Task: estimate the HISS + one-dimensional multiphonon theory with HSE06 coupling result for Pt on Al's site in α-Al2O3 (R-3c) (net spin 1 μB at charge -2 and 0 μB at charge -3) (remark: one charge is never the lowest (negative U); depends on where the coupling is taken; such values missed their lab check badly, and real capture can be far faster).
Answer: direct nonradiative multiphonon electron capture cross section at T = 300 K, initial charge state -2 9.6e-22 cm²

Q: What does DD-r2SCAN + one-dimensional multiphonon theory with HSE06 coupling give for B on Si's site next to Pt on Si's site in diamond cubic Si (Fd-3m) (net spin 1 μB at charge 0 and 0 μB at charge -1) (remark: from an extrapolated curve; other routes probably dominate; such values missed their lab check badly, and real capture can be far faster)?
A: The direct nonradiative multiphonon electron capture cross section at T = 300 K, initial charge state 0 is 5.8e-19 cm².

Q: What does HSE06 + one-dimensional multiphonon theory give for an oxygen–indium divacancy in bixbyite In2O3 (on the In site with 6 O neighbours at a mean 2.19 Å, net spin 2 μB at charge +3 and 1 μB at charge +2) (remark: the same atoms are lower as another defect; from an extrapolated curve; other routes probably dominate; such values missed their lab check badly, and real capture can be far faster)?
A: The direct nonradiative multiphonon electron capture cross section at T = 300 K, initial charge state +3 is 2.4e-18 cm², the direct nonradiative multiphonon electron capture cross section at T = 150 K, initial charge state +3 is 3.2e-19 cm², the direct nonradiative multiphonon electron capture cross section at T = 450 K, initial charge state +3 is 1.2e-17 cm², the direct multiphonon electron capture coefficient at 300 K for the defect in charge state +3 is 5.9e-11 cm³/s and the thermal activation energy of σn near 300 K, electron capture at q = +3 is 0.10 eV.

Q: What does HSE06 + one-dimensional multiphonon theory give for a Ga vacancy neighboring a Te-for-As substitution in zinc-blende GaAs (net spin 1 μB at charge -1 and 0 μB at charge -2) (remark: from an extrapolated curve; other routes probably dominate; such values missed their lab check badly, and real capture can be far faster)?
A: The direct nonradiative multiphonon electron capture cross section at T = 300 K, initial charge state -1 is 1.8e-20 cm², the direct nonradiative multiphonon electron capture cross section at T = 150 K, initial charge state -1 is 4.2e-23 cm², the direct nonradiative multiphonon electron capture cross section at T = 450 K, initial charge state -1 is 2.3e-19 cm², the direct multiphonon electron capture coefficient at 300 K for the defect in charge state -1 is 8.4e-13 cm³/s and the thermal activation energy of σn near 300 K, electron capture at q = -1 is 0.19 eV.

Task: estimate the DD-r2SCAN + one-dimensional multiphonon theory with HSE06 coupling result for a Ge-for-Si substitution neighboring a Ge-for-Si substitution in beta-Si3N4 (P63/m, no. 176) (net spin 0 μB at charge 0 and 1 μB at charge -1) (remark: one charge is never the lowest (negative U); the pair isn't bound at some charges; the carrier changes its orbital on the way; from an extrapolated curve; such values missed their lab check badly, and real capture can be far faster).
Answer: direct nonradiative multiphonon electron capture cross section at T = 300 K, initial charge state 0 2.2e-15 cm²

Q: What does HSE06 + one-dimensional multiphonon theory give for Fe on Ga's site next to interstitial N in wurtzite GaN (P63mc) (net spin 3 μB at charge +1 and 4 μB at charge 0, in a metastable form at charge +1) (remark: may be a broken-symmetry spin state; such values missed their lab check badly, and real capture can be far faster)?
A: The direct NMP hole capture cross section, 300 K, charge state 0 is 3.4e-19 cm², the direct NMP hole capture cross section, 150 K, charge state 0 is 2e-19 cm², the direct NMP hole capture cross section, 450 K, charge state 0 is 7.5e-19 cm², the Cp (300 K, direct multiphonon capture, defect charge q = 0 before capture) is 3.4e-12 cm³/s and the activation energy of the hole capture cross section near 300 K for charge state 0 is 0.04 eV.

Task: estimate the HSE06 + one-dimensional multiphonon theory result for a C-for-O substitution in ordered Hf0.5Zr0.5O2 (Pc, no. 7) (on the O site with 2 Hf + 2 Zr neighbours at a mean 2.19 Å, net spin 0 μB at charge +2 and 1 μB at charge +1, in a metastable form at charge +2) (remark: one charge is never the lowest (negative U); other routes probably dominate; depends on where the coupling is taken; such values missed their lab check badly, and real capture can be far faster).
Answer: direct nonradiative multiphonon electron capture cross section at T = 300 K, initial charge state +2 1e-18 cm², direct nonradiative multiphonon electron capture cross section at T = 150 K, initial charge state +2 1.8e-19 cm², direct nonradiative multiphonon electron capture cross section at T = 450 K, initial charge state +2 5.8e-18 cm², direct multiphonon electron capture coefficient at 300 K for the defect in charge state +2 9e-12 cm³/s and thermal activation energy of σn near 300 K, electron capture at q = +2 0.10 eV

Task: estimate the HISS + one-dimensional multiphonon theory with HSE06 coupling result for a Se-for-O substitution in β-Ga2O3 (C2/m, no. 12) (on the O site with 3 Ga neighbours at a mean 1.91 Å, net spin 1 μB at charge +3 and 0 μB at charge +2) (remark: one charge is never the lowest (negative U); the host also self-traps holes; the repulsion is overstated; such values missed their lab check badly, and real capture can be far faster).
Answer: direct NMP hole capture cross section, 300 K, charge state +2 1.6e-23 cm²

Q: What does r2SCAN + one-dimensional multiphonon theory with HSE06 coupling give for a N-for-O substitution in o-HfO2 (Pca21, no. 29) (on the O site with 3 Hf neighbours at a mean 2.10 Å, net spin 1 μB at charge 0 and 0 μB at charge -1, in a metastable form at charge -1) (remark: from an extrapolated curve; other routes probably dominate; near or past the s-wave limit, so it only shows fast capture; such values missed their lab check badly, and real capture can be far faster)?
A: The direct NMP hole capture cross section, 300 K, charge state -1 is 4.7e-14 cm².

Task: estimate the HISS + one-dimensional multiphonon theory with HSE06 coupling result for interstitial F neighboring a Li-for-Zn substitution in InGaZnO4 (P2/m, no. 10) (with its cations ordered, net spin 1 μB at charge -1 and 0 μB at charge -2) (remark: the pair isn't bound at some charges; from an extrapolated curve; near or past the s-wave limit, so it only shows fast capture; depends on where the coupling is taken; such values missed their lab check badly, and real capture can be far faster).
Answer: direct NMP hole capture cross section, 300 K, charge state -2 1.4e-13 cm²

Q: What does r2SCAN + one-dimensional multiphonon theory with HSE06 coupling give for an Ir-for-Al substitution in wurtzite AlN (P63mc, no. 186) (net spin 2 μB at charge -2 and 1 μB at charge -3, in a metastable form at charge -3) (remark: depends on where the coupling is taken; such values missed their lab check badly, and real capture can be far faster)?
A: The direct nonradiative multiphonon electron capture cross section at T = 300 K, initial charge state -2 is 1.3e-19 cm².

Q: What does HISS + one-dimensional multiphonon theory with HSE06 coupling give for an Ag-for-Zr substitution in monoclinic ZrO2 (net spin 0 μB at charge -1 and 1 μB at charge -2) (remark: the host also self-traps holes; other routes probably dominate; such values missed their lab check badly, and real capture can be far faster)?
A: The direct NMP hole capture cross section, 300 K, charge state -2 is 4.7e-17 cm².

Task: estimate the DD-r2SCAN + one-dimensional multiphonon theory with HSE06 coupling result for a Fe-for-Al substitution in rhombohedral LaAlO3 (R-3c, no. 167) (net spin 4 μB at charge +1 and 5 μB at charge 0) (remark: the carrier changes its orbital on the way; from an extrapolated curve; such values missed their lab check badly, and real capture can be far faster).
Answer: direct NMP hole capture cross section, 300 K, charge state 0 1.7e-15 cm²

Q: What does DD-r2SCAN + one-dimensional multiphonon theory with HSE06 coupling give for N on C's site next to a vacancy of Si in 4H-SiC (P63mc) (on the hexagonal site of C and the quasi-cubic site of Si, net spin 1 μB at charge 0 and 2 μB at charge -1) (remark: may be a broken-symmetry spin state; other routes probably dominate; depends on where the coupling is taken; such values missed their lab check badly, and real capture can be far faster)?
A: The direct NMP hole capture cross section, 300 K, charge state -1 is 2.9e-22 cm².

Q: What does r2SCAN + one-dimensional multiphonon theory with HSE06 coupling give for a Pt-for-Ti substitution in tetragonal SrTiO3 (I4/mcm, no. 140) (net spin 1 μB at charge +1 and 0 μB at charge 0) (remark: depends on the cell's size; may include a distortion of the host itself; other routes probably dominate; such values missed their lab check badly, and real capture can be far faster)?
A: The direct nonradiative multiphonon electron capture cross section at T = 300 K, initial charge state +1 is 1.4e-21 cm².

Task: estimate the DD-r2SCAN + one-dimensional multiphonon theory with HSE06 coupling result for a Cr-for-La substitution in A-type La2O3 (net spin 5 μB at charge -2 and 4 μB at charge -3) (remark: one charge is never the lowest (negative U); the spin is unsure; it has rearranged away from the named sites; from an extrapolated curve; such values missed their lab check badly, and real capture can be far faster).
Answer: direct nonradiative multiphonon electron capture cross section at T = 300 K, initial charge state -2 5.2e-17 cm²